Calculated properties

amorphous oxide with a metal composition of In:Ga:Zn = 2:1:3, O atom (neighbours Ga at 1.85 Å (which has 4 O), Zn at 2.06 Å (3 O), In at 2.12 Å (5 O), Zn at 2.16 Å (4 O); 2.47 Å from the defect) at an O vacancy (charge 0; the missing O was bonded to 1 Ga and 2 Zn; nearest metals Ga at 1.4 Å, Zn at 1.5 Å, Zn at 2.1 Å, Zn at 3.1 Å and In at 3.5 Å) | r²SCAN with half a core hole (remark: such values missed their lab check; a learned potential made the glass) | O K-edge onset energy relative to that of the same atom in the defect-free cell 0.03 eV | O K-edge absorption centroid shift relative to the same atom without the defect -0.14 eV
freestanding monolayer h-BN, one impact of a neutral 25 eV Ar atom, incident along the normal, on a line that passes 0.71 Å from B at the top and 0.73 Å from N at the top, slab at 0 K | r²SCAN molecular dynamics (remark: one trajectory, not a mean) | largest depth attained by Ar along the inward normal from the uppermost host atom (negative above it) -0.79 Å | closest-approach distance r_min of the projectile to any boron atom 1.49 Å | closest-approach distance r_min of the projectile to any nitrogen atom 1.79 Å | highest single-atom boron recoil energy in the target 3.26 eV | highest single-atom nitrogen recoil energy in the target 7.19 eV
α-cristobalite SiO2(101) with 4.9 single silanols per nm², band of the antisymmetric B-O stretch of OH bonded to B (one mode per cell) at the reacting site before the step B-O-H* + Hf(NMe2)4 → B-O-Hf(NMe2)3* + HNMe2 (earlier: BCl3 binds at O-H and loses Cl as HCl, then H2O replaces the grafted group's Cl with OH, releasing HCl (twice)), 1.6 nm² cell | rev-vdW-DF2 (remark: such values missed their lab check in r2SCAN+rVV10) | harmonic wavenumber 1338 cm^-1
surface decomposition of CH3CH2CH2CH3* to CH3CH2CH2CH2* + H* on the Al termination of Ni2Al3(10-11) | RPBE//rev-vdW-DF2 (remark: not checked against measurements) | reaction energy at infinite separation of the adsorbed species -0.20 eV